Calculated properties

At the HSE06 with spin–orbit coupling level, copper magnesium tin sulfide (space group I-42m, #121) shows an intrinsic electrical conductivity in the a direction divided by the relaxation time at 900 K of 0.00079 ×10¹⁸ per Ω m s and an intrinsic electrical conductivity in the c direction divided by the relaxation time at 900 K of 0.00077 ×10¹⁸ per Ω m s.